Computed values

ordered Cs₀.₇₅Rb₀.₂₅Br [#65] by r²SCAN -> me* 0.39 m0
Rb₅AgO₂Te [#123] by GGA-PBEsol -> me* 0.48 m0